Computed values

| Crystal | Space group | System | Functional | Remark | Result |
|---|---|---|---|---|---|
| tetragonal Fe2Pt | I41/amd | cobalt in an interstitial position | DFT (r2SCAN) | with the framework broken | binding energy of one added Co atom -1.97 eV |
| monoclinic Sb4(TeO4)(PO4)3 | Cm | - | vdW-DF-cx | the magnetic order is undecided | net moment 0.04 μB/atom |
| WS7F48 | Im-3m | - | r2SCAN+rVV10 | - | volume 14.1 Å³/atom |
| monoclinic Ta2PtS7 | C2/m | - | r2SCAN+D4 | - | energy of formation -0.87 eV/atom |